Simulation summary

calcium zinc oxide (Ca<sub>2</sub>ZnO<sub>3</sub>) in No. 164 was studied in LDA, where its formation enthalpy equals -2.8 eV/atom.

Within optPBE-vdW, Mg2SnO4 in Imma (remark: doubtful: it includes the strain energy of another functional's geometry) is found to have a formation enthalpy of -2.4 eV/atom.

Within BEEF-vdW, Sr<sub>2</sub>Cu<sub>2</sub>Zn intermetallic in No. 71 (remark: doubtful: it includes the strain energy of another functional's geometry) is found to have a formation enthalpy of -0.1 eV/atom.

TiPtCuAl intermetallic in No. 216 was studied in MS2 (remark: doubtful: it includes the strain energy of another functional's geometry), where its formation enthalpy equals -0.7 eV/atom.